aqueous Si(OH)₃-NHCH₃ + HF reaction (Si–N cleavage, SiCN cluster model), 3 further explicit waters, etchant at 1 mol/L, associative path by PBE0-D3(BJ)/SMD//B3LYP-D4 (remark: this method missed its lab check; ωB97M-V's Si-N barriers are far below those from measured etch rates) => Gibbs energy of activation at 25 °C taken as the largest increase from the reactants or any preceding minimum 21.9 kJ mol⁻¹, base-10 logarithm of the per-bond Eyring rate in s⁻¹ at 25 °C and an etchant concentration of 1 mol L⁻¹ 9.0
metal–insulator–metal stack of o-Hf₀.₅Zr₀.₅O₂ and two W(001) contacts, enriched in oxygen by 6.0 atoms per nm², W atom (bonded to 1 O at 1.85 Å and 7 W at 2.66 to 3.20 Å; in the electrode's outer plane that the polarization points away from) in a stack by r²SCAN (remark: one small model of the interface; the stack has a lower, rebuilt form) => q_Bader(W) in the ground state 0.71 e
gaseous OsF4, name: osmium tetrafluoride by ωB97M-V without VV10//ωB97X-D3(BJ) (remark: not checked against measurements; a ground state's spin is unsure) => isotropic static electronic polarizability 6.02 Å^3
α-cristobalite SiO2(101) with 4.9 single silanols per nm², C atom (in C9H24N3Zr; bonded to 2 H, N and C; one of 3 alike) of the adsorbed product of the step O-H* + Zr(NEtMe)4 → O-Zr(NEtMe)3* + HNEtMe, coverage 0.61 per nm² by PBEsol ΔSCF on r2SCAN+rVV10 geometries (remark: its lab check passed, but had no case like this; the product may have lower forms) => C 1s binding energy (referenced to the vacuum level of the adsorbate-free surface, calibrated to one measured line) 290.86 eV
diamond (carbon), substitutional Ni (NiC), in its lowest form at each charge by r²SCAN (remark: the spin is unsure) => defect relaxation volume for q = 0 8.3 Å^3, dE_f/dε for biaxial strain in the (001) plane, tension positive, q = 0 -416 meV/%, dE_f/dε for uniaxial stress ∥ [110] (ε > 0 in tension, q = 0, min. over orientations) -249 meV/%, dE_f/dε for uniaxial stress ∥ [110] (ε > 0 in tension, q = 0, max. over orientations) -161 meV/%
O⁻ formation from gaseous W(O)H by electron-induced ion-pair dissociation, leaving WH⁺ by ωB97M-V//ωB97X-D3(BJ) (remark: not checked against measurements) => thermodynamic threshold (T = 0 K) 13.55 eV
β-ZrF₄(100) decorated with a single ZrF₄ unit, reaction Zr* + 4 F* + 3 C2H6(g) → ZrF(C2H5)3(g) + 3 HF(g) at the added Zr atom (originally bonded to 6 F), 1.54 nm² cell by r2SCAN+rVV10 (remark: this method missed its lab check on which materials etch) => overall reaction energy per removed atom 9.63 eV
the aqueous cleavage of the Ge-Si bond of Ge(GeH3)2(OH)-SiH3 (a cluster model of SiGe) by water, 3 further explicit waters, in pure water, direct path with no adduct by PBE0-D3(BJ)/SMD//B3LYP-D4 (remark: this method missed its lab check; the change with temperature is unreliable; ωB97M-V's barriers for Ge and SiGe are far above those from measured etch rates) => common logarithm of the transition-state theory (TST) rate per bond per second in pure water at 80 °C -12.4, common logarithm of the transition-state theory (TST) rate per bond per second in pure water at 160 °C -9.3
reactant-side complex in the vapor-phase HfI₄ + SiH₃OSiOSiH₃ reaction producing Hf(SiI(OSiH₃)₂)I3, singlet; second reactant: a molecular model of a twofold Si, which is a silylene; surface modeled: silica by PBE0-D3(BJ)//ωB97X-D3(BJ) (remark: not checked against measurements) => relative enthalpy ΔH at 298 K (isolated reactants taken as zero) -86.5 kJ mol⁻¹
vacancy-compensated Sr-doped Pca2₁ ZrO₂, Sr on 3.12% of cation sites and vacancies on 1.56% of O sites, (001) film at 0% biaxial strain, one quasi-random Zr31SrO63 cell by HSE06 on r2SCAN+rVV10 geometries (remark: not checked against measurements) => calculated band gap (counting any defect levels) 5.07 eV
In-Ga-Zn oxide (amorphous, 1:3:2 metal atomic ratio), Ga atom (bonded to 4 O at 1.79 to 1.91 Å), defect-free, quenched sample 1 by r²SCAN (remark: such values missed their lab check; a learned potential made the glass) => C_Q(⁷¹Ga) 16.8 MHz, electric field gradient asymmetry parameter 0.51
B2 LaIn, r2SCAN structure by PBEsol + Boltzmann transport with a constant relaxation time (remark: the same calculation in r2SCAN missed its lab check on Hall coefficients for a constant mean free path; the lattice has imaginary phonons at 295 K in one or more functionals; the mean Hall coefficient's sign depends on the scattering that is assumed) => 295 K ordinary Hall coeff. (low field, − for electrons, + for holes) -12.9 ×10⁻¹⁰ m³/C
bare W(110), reaction [C2H3O2]* + Ta(NMe2)5 → NMe2* + [C2H3O2]Ta(NMe2)4* (Ta(NMe2)5 = pentakis(dimethylamido)tantalum) at a full inhibitor layer of acetic acid (bound by AcOH → C2H3O2* + ½ H2; 7.4 per nm²), less one molecule per cell,, 1.48 nm² cell, gas at 10 Pa by transition-state theory on r2SCAN+rVV10 (remark: not checked against measurements; from a constrained structure, not a true saddle; with estimated vibrations) => log10(A / s⁻¹) for the reaction from the adsorbed state at 250 °C 9.6, log10 of the surface reaction rate constant relative to the adsorbed state, k in s⁻¹, T = 250 °C -68.0
threefold-coordinated Si atom with one dangling bond and three N neighbours, near the interface between Si₃N₄ and the polar faces of GaN, 5.1 Å into the amorphous Si3N4 from interface 2, the N face, (000-1), of GaN against Si3N4, total charge 0, reaction: Si• + HF → Si-F + H by RPBE (remark: one path at one site in one model; the start was held apart, and is no minimum; the path dips below its start; not checked against measurements) => reaction energy 0.04 eV
hfac* → CF₃C(O)CC(CF₃)O* + H* on the Rh(211) surface, hfac: hexafluoroacetylacetonate by rev-vdW-DF2 (remark: not checked against measurements) => energy of reaction with all species adsorbed separately 0.32 eV
gaseous [GaCl2(NMe2)]2 by PBE0-D3(BJ) => central-atom-to-ligand Ga-Cl distance 2.144 Å, central-atom-to-ligand Ga-N distance 1.992 Å, IAO partial charge of the central Ga atom 0.81 e, Bader charge of the central Ga atom 1.66 e, intramolecular distance between the two central atoms 2.830 Å
the second intermediate in the aqueous cleavage of the W-O bond of WO2(OH)-OWO2OH (a cluster model of WO3) by H2SO4, 3 further explicit waters, etchant at 1 mol/L, its parts already together, a path on which the metal first binds the new group; at this point: with the bond whole and a new group other than water on the metal by ωB97M-V/SMD//B3LYP-D4 => WBI of the W–O bond to the leaving group 0.69, intrinsic atomic orbital (IAO) charge on the W center 2.05 e, IAO charge q(O) of the leaving atom -0.79 e
Hf-doped anatase TiO₂ (3 Hf replacing Ti per 8 f.u.), one quasi-random cell, stress-free, space group P2, the ideal anatase cell's axes a ≤ b by GGA-PBEsol (remark: the same calculation in r2SCAN+rVV10 missed its lab check; the cell is polar, so this may be a frozen ferroelectric's response) => soft-mode wavenumber along a 30 cm^-1, b-axis soft-mode frequency 30 cm^-1, frequency of the c-polarised soft phonon 30 cm^-1, a-axis soft-mode contribution normalized to the a-axis ionic dielectric constant 0.51, fraction of the b-axis ionic permittivity due to the soft mode 0.51, soft-mode fraction of the ionic dielectric constant along c 0.17
bare Ir(111) substrate, ordered monolayer of the thiol C12H26S (R-SH → RS* + ½ H2, R = dodecyl), 4.49 molecules per nm², 2 per cell by rev-vdW-DF2 (remark: not checked against measurements; a thicker slab probably binds a little more strongly) => ΔE_rxn per molecule (vs uncoated surface + gas, negative if favourable) -2.70 eV, grafting energy per unit area from the vapour onto the ungrafted surface (negative = favourable) -12.1 eV/nm²
ditantalum boride (Ta₂B) [I4/mcm] by RPBE//rev-vdW-DF2 (remark: not checked against measurements; has imaginary modes) => Gibbs energy of formation, harmonic approximation, 200 °C -0.529 eV/atom, Gibbs energy of formation, harmonic approximation, 300 °C -0.527 eV/atom, Gibbs energy of formation, harmonic approximation, 400 °C -0.525 eV/atom
tantalum nitride (TaN) [P-6m2], WC-type structure, under a constant hydrostatic pressure of 8 GPa, in shear on (0001) along [1-100], other stresses relaxed, stress and strain counted from the hydrostatic state by r²SCAN => strain perpendicular to the slip plane at a shear strain of 1.4% 0.0 %, strain perpendicular to the slip plane at a shear strain of 3.5% 0.1 %, strain perpendicular to the slip plane at a shear strain of 7% 0.2 %, strain perpendicular to the slip plane at a shear strain of 10.5% 0.5 %, strain perpendicular to the slip plane at a shear strain of 14% 0.9 %, strain perpendicular to the slip plane at a shear strain of 16.4% 1.1 %
adsorbed MoO₂Cl₂ on the Mo–Si-terminated t-MoSi₂(110) surface (t = tetragonal) by rev-vdW-DF2 => ΔZPE_ads 0.02 eV, net charge of the adsorbed species by Bader analysis -2.02 e, Δφ on adsorption at 1.25 nm² per adsorbate 0.63 eV, highest harmonic wavenumber of the adsorbate 676 cm^-1
free pair of neutral gallium and antimony atoms, lowest electronic state found, spin-unrestricted by scalar-relativistic PBE0 (remark: unlike r2SCAN's) => N↑ − N↓ at 0.4 Å separation 2
amorphous In-Ga-Zn oxide (In:Ga:Zn = 4:2:3), O atom (bonded to 1 In, 1 Ga and 1 Zn at 1.80 to 2.12 Å), defect-free, quenched sample 6 by r²SCAN (remark: such values missed their lab check; a learned potential made the glass) => C_Q(¹⁷O) 3.84 MHz, electric field gradient asymmetry parameter 0.55